Simulation summary

r2SCAN gives orthorhombic Pt-Ru-Al compound Pt$_5$Ru$_2$Al$_7$ in Cmmm a formation energy from the elements of -1.00 eV atom⁻¹.
r2SCAN gives tetragonal Ti-Co-Ag-Ir compound Ti$_2$Co$_4$AgIr in P4/mmm a density of 10.46 g/cm^3, an average distance from each atom to its closest neighbor of 2.577 Å, a unit-cell parameter a of 3.754 Å, a unit-cell parameter c of 7.116 Å and a mean Ag-site bond distance (CN = 12) of 2.621 Å.
SevenNet-0 (machine-learned potential) gives monoclinic calcium vanadium oxide (CaV$_2$O$_6$) in C2/m (under biaxial strain of -2.4% in the (001) plane) (remark: doubtful: it relaxed to a cell whose proportions differ from the given one's by over 8%) a volume of 15.7 Å³/atom.
PBEsol gives rhombohedral Ag$_3$TeO$_3$F$_3$ in R3 an elastic stiffness c44 of 9.31 GPa, a Poisson's ratio (Voigt–Reuss–Hill average) of 0.424, a v$_L$ (polycrystal) of 2.981 km/s, a speed of sound (shear waves, polycrystal) of 1.081 km/s and a Debye characteristic temperature from elastic data of 151.0 K.
r2SCAN gives orthorhombic Y$_5$PAs$_4$ in Immm (under biaxial strain of +1.6% in the (001) plane) a maximum first-shell P–neighbour separation r$_{max}$ of 2.945 Å and a lattice strain perpendicular to the (001) planes of -0.901 %.
r2SCAN gives rhombohedral Sr-Cu-Al compound Sr$_2$Cu$_2$Al in R$\bar{3}$m (under biaxial strain of -1.2% in the (0001) plane) a calculated energy band gap of 0.00 eV.
PBEsol gives B2AsBi in R3m (+1% uniaxial strain along [11-20]) (remark: doubtful: the gap is so narrow that the bands may be crossed or inverted) a calculated energy band gap of 0.03 eV.
HSE06 gives Ba2Sr4N3H3 in C2/m (+0.5% biaxial strain in the (010) plane) a calculated direct band gap of 2.607 eV, a strain energy of 0.250 meV atom⁻¹ and a mean in-plane stress (negative in compression) of 0.386 GPa.